| Formula | Symmetry | Case | Functional | Remark | ΔE_f [eV] |
|---|---|---|---|---|---|
| Cs4Cl3Br | #221 | Br_Cl (q = 0), 32-atom cell, from the pure elements | PET-OMat-S (machine-learned potential) | - | 0.41 |
| V2SnO6 | #162 | Sn_i (q = 0), 27-atom cell, from the pure elements | r2SCAN | doubtful | 4.88 |
| HfTi5C3N3 | #99 | Va_C (q = 0) (site 3 of 3), 48-atom cell, from the pure elements | TM | doubtful: it includes the strain energy of another functional's geometry | 1.15 |
| Y5Ni2Te | #69 | Va_Ni (q = 0), 32-atom cell, from the pure elements | HSE06 | doubtful: it includes the strain energy of another functional's geometry | 1.57 |
| Fe3Si | #123 | Va_Si (q = 0), 32-atom cell, Fe-rich | r2SCAN | doubtful: it includes the strain energy of another functional's geometry | 1.71 |
| ScHfCu | #107 | Va_Cu (q = 0), 27-atom cell, from the pure elements | r2SCAN+D3(BJ) | - | 1.08 |
| SrAu2In | #194 | In_Au (q = 0), 32-atom cell, from the pure elements | HSE06 | doubtful: it includes the strain energy of another functional's geometry | 0.47 |
| Hg2SiS4 | #82 | Va_Si (q = 0), 35-atom cell, from the pure elements | N12 | doubtful: it includes the strain energy of another functional's geometry | 4.17 |
| Ca3Cu2Zn2Sb4 | #164 | Va_Cu (q = 0), 44-atom cell, from the pure elements | r2SCAN | - | 0.15 |
| LaRu2Ga2B | #123 | Ga_B (q = 0), 24-atom cell, from the pure elements | r2SCAN | - | 1.77 |
| TiCo6Si5 | #10 | Va_Si (q = 0) (8-fold site), 48-atom cell, from the pure elements | HSE06 | doubtful: it includes the strain energy of another functional's geometry | 0.60 |
| MoNiB2 | #62 | Va_Ni (q = 0), 32-atom cell, from the pure elements | r2SCAN+rVV10 | - | 1.64 |
| Ti3VC2P2 | P3m1 | neutral P-on-C antisite (next to 3 Ti and 3 V), 32-atom cell, from the pure elements | r2SCAN+D3(BJ) | - | 0.38 |
| Pt2PdAl | #127 | Pt_Pd (q = 0), 32-atom cell, from the pure elements | PBEsol | - | 0.04 |
| PtCu3Al | #160 | Va_Cu (q = 0) (next to 3 Al, 6 Cu and 3 Pt), 35-atom cell, from the pure elements | PET-OMat-S (machine-learned potential) | - | 1.00 |
| Ga4Al2PAs5 | #6 | Cu_i (q = 0), 24-atom cell, from the pure elements | mBEEF | doubtful: it includes the strain energy of another functional's geometry | 2.18 |